Calculated properties

| Formula | Space group | System | Theory | Remark | Result |
|---|---|---|---|---|---|
| HfZrCoNi | Amm2 | - | mBEEF | - | density of states within about 0.2 eV of the Fermi level 0.804 states/eV per atom; mean Fermi velocity 2.891 10⁵ m/s |
| RhBiS2 | R-3m | - | PBEsol+DMFT | - | largest lasting moment of a d shell in the paramagnet 0.000 μB; largest instantaneous moment of a d shell 1.169 μB |
| hafnium manganese oxide (HfMnO₄) | P2/c, No. 13 | - | r2SCAN+rVV10 | not the ground state; doubtful: it includes the strain energy of another functional's geometry | energy of formation -2.92 eV/atom |
| Mn2FePdNi2 | P4mm | - | r²SCAN | - | density of states within about 0.2 eV of the Fermi level 0.460 states/eV per atom; spin polarisation near the Fermi level -41.60 %; largest spin moment on one atom 3.970 μB |
| manganese cobalt selenide (MnCo₂Se₆) | C2/m, No. 12 | - | rVV10 | - | bulk modulus 52 GPa |
| TiPdCuIn intermetallic | F4̄3m, No. 216 | (110) slab, t_film = 4.4 Å | HSE | - | density of states within about 0.2 eV of the Fermi level 0.549 states/eV per atom |
| In2ZrSe3 | P21/m | sheet, 2 layers | HSE | - | ionization energy 4.17 eV |
| Ta₂NbW₃Mo₆ intermetallic | Immm, No. 71 | (001) slab, t_film = 6.7 Å | r²SCAN | - | calculated band gap 0.00 eV |